Calculated properties

Within the study of doping limits (r2SCAN+rVV10, against HSE06's band edges), LiAlSe₂ in I-42d is found to have a p-type doping limit above the valence-band top of 0.49 eV and a n-type doping limit below the conduction-band bottom of 0.65 eV.

Bi31RuO32Se16 in P4mm was studied in r²SCAN, where its volume equals 18.6 Å³ per atom.

Within r2SCAN+rVV10, Tl₄OTe in P2₁/m is found to have a net moment of 0.00 μB per atom.

Mn3FeGa4 in P4/mmm was studied in r²SCAN, where its energy of formation equals -0.19 eV per atom.

Within r²SCAN, Gd₂TiO₅ in Pnma is found to have a bulk modulus of 142 GPa.

the BaAuAs (10-12) surface in P6₃/mmc was studied in r²SCAN (remark: on (10−12), next to As, Au and Ba), where its energy of N2's fragments side by side in r2SCAN equals 1.80 eV.

the CuNi₇Ta₁₆O₄₈ (001) surface in P-1 was studied in r2SCAN+U, where its surface energy equals 1.29 J/m².

Rh7Bi4S4 in C2/m was studied in r²SCAN, where its volume equals 19.2 Å³ per atom.

LaHg2 in P6/mmm was studied in r2SCAN+rVV10, where its density equals 11.58 g/cm³, its energy above competing phases equals -29 meV/atom, its cohesive energy equals 2.52 eV/atom and its states at Fermi level equals 0.64 per eV per atom.

PbAc2I2 in P-3m1 was studied in r2SCAN+rVV10, where its shear modulus equals 12 GPa and its Young's modulus equals 29 GPa.

Within r²SCAN, the (10-14) surface of UNbC2 in R-3m is found to have a work function of 2.85 eV.

Within r2SCAN with spin-orbit coupling, MgHg₃Se₄ in P-43m is found to have a split-off energy of the valence edge in r2SCAN of 0.269 eV, a spin splitting at the valence edge in r2SCAN of 11 meV, a spin splitting at the conduction edge in r2SCAN of 0.000 meV, a linear coefficient of the conduction edge's spin splitting in r2SCAN of 0.00 eV Å and a share of Rashba's pattern in the conduction edge's spins in r2SCAN of 0.00 %.